Crystal & Space group & Method & Remark & Result \\
\hline
orthorhombic chromium monoboride & - & r2SCAN meta-GGA & - & average DOS within approximately ±0.4 eV of the Fermi level 0.631 states/eV per atom \\
Sc$_2$AuTl & P4/mmm & TM & doubtful: it includes the strain energy of another functional's geometry & ΔH$_f$ -0.5 eV/atom \\